Compound & System & Method & Remark & Harmonic wavenumber of the band's lowest mode [cm-1] & Harmonic wavenumber of the band's highest mode [cm-1] \\
\hline
otherwise hydrogen-terminated Si(110) surface & band of the Si-H stretch of SiH bonded to three Si (3 modes per cell) at the reacting site before the step SiHCl3(g) → SiCl3* + H* (at two bonded surface atoms (bare Si and bare Si)), computational cell 1.3 nm² in area & r2SCAN+rVV10 & - & 2132 & 2142 \\
(101) surface of α-cristobalite SiO$_{2}$ with 4.9 Q³ silanols/nm² & band of the wag of CH2 bonded to C and N (mixed with the umbrella of CH3 bonded to C; 3 modes per cell) at the reacting site after the step O-H* + Hf(NEtMe)4 → O-Hf(NEtMe)3* + HNEtMe, computational cell 1.6 nm² in area & r2SCAN+rVV10 & such values missed their lab check in r2SCAN+rVV10; the product may have lower forms & 1370 & 1380 \\
Ge(100)-(2×1), with one H on each dimer atom & band of the umbrella of CH3 bonded to N (2 modes per cell) at the reacting site after the step Ge-H* + SiMe3(NMe2) → Ge-NMe2* + SiHMe3, 1.3 nm² cell & r2SCAN+rVV10 & the product may have lower forms & 1418 & 1445 \\
hydroxylated α-Al2O3(0001), with 15.3 bridging OH per nm² & band of the bend of OH bonded to two Al and Mo (2 modes per cell) at the reacting site after the step O-H* + O-MoF5* → (O)2MoF4* + HF (earlier: MoF6 binds at O-H and loses F as HF), 1.4 nm² cell & r2SCAN+rVV10 & such values missed their lab check in r2SCAN+rVV10; the product may have lower forms; less sure, as it couples to atoms that were held & 684 & 689 \\
β-Si$_{3}$N$_{4}$(0001) with 6.0 NH$_{2}$/nm² and 6.0 NH/nm² & band of the bend of CH bonded to two C and Hf (the 5th highest in wavenumber of 5 such; 3 modes per cell) at the reacting site after the step N-H* + HfCp(NMe2)3 → N-Hf(C5H5)(NMe2)2* + HNMe2, computational cell 1.5 nm² in area & r2SCAN+rVV10 & such values missed their lab check in r2SCAN+rVV10; the product may have lower forms & 799 & 817 \\